DFT results

Al6Se5S (P3m1) ((0001) biaxial strain, ε∥ = +3%, ε⊥ = 0) was studied in EV93, where its hole mass (harmonic mean over directions) equals 0.771 m_e.